Computed values

1. isolated F adatom on the bare InAs(110) surface: r2SCAN+rVV10 distance to the nearest In atom (at the easiest hop's saddle) 2.25 Å, height above the clean surface's outermost atom (at the easiest hop's saddle) 0.19 Å, Bader charge (at the easiest hop's saddle) -0.80 e, magnitude of its Hirshfeld spin moment (at the easiest hop's saddle) 0.00 μB